Calculated properties

We ran hybrid DFT (HSE06) on the Ni$_\text{i}$ defect in m-HfO$_{2}$ (charge -1, spin 1/2, about C1 symmetry, nucleus: Hf with 7 O at 2.10 to 2.29 Å and 1 Ni at 2.61 Å, 2.61 Å from the atom with the most spin) (remark: this charge is never the stable one) and found that its N↑ − N↓ in the atom's Voronoi cell is 0.027 electrons and its d contribution to the site's PAW-sphere spin magnetisation is 0.029 electrons.